crystal, symmetry, system, functional, remark, ballistic Landauer conductance per unit width at μ − E_F = -0.2 eV [G₀/nm], ballistic Landauer conductance per unit width at μ − E_F = -0.1 eV [G₀/nm], ballistic Landauer conductance per unit width at μ − E_F = +0.1 eV [G₀/nm], ballistic Landauer conductance per unit width at μ − E_F = +0.2 eV [G₀/nm]
titanium disilicide, "Fddd, orthorhombic", "free-standing (111) slab, 1.24 nm thick,, with a the shortest axis and c the longest, 20 atomic layers, both faces Si-terminated and cut 0.28 Å above the next Si layer, with 4.4 N atoms/nm² adsorbed in an ordered layer on the top face, 300 K, current along [1-10]", r²SCAN, not checked against measurements, 6.97, 6.81, 6.11, 6.15
hafnium nitride, "Fm-3m, cubic", "free-standing (100) slab, 0.68 nm thick,, 3 atomic layers, 300 K, current along [001]", PBEsol + non-self-consistent spin-orbit coupling on rescaled r²SCAN geometries, not checked against measurements, 6.32, 6.86, 7.26, 7.56